DFT results

Calculations on dolomite-type MnSnB2O6 with r2SCAN+U yield an E_form of -2.38 eV per atom.